| compound | case | functional | remark | (0/2−) transition level below the conduction band [eV] |
|---|---|---|---|---|
| low-density a-InGaZnO₄ (4.75 g/cm³) with interstitial O | at a site where it rests at charge 0 as a peroxide ion, with O bonded to Ga at 1.90 Å, In at 2.28 Å, and O bonded to Zn at 2.15 Å, In at 2.25 Å, In at 2.26 Å | HSE06 hybrid DFT | a learned potential made the glass; not checked against measurements, and a related check on crystals missed; the RPA puts such levels lower in energy; one site in one model; includes a lasting rearrangement of the glass | 1.32 |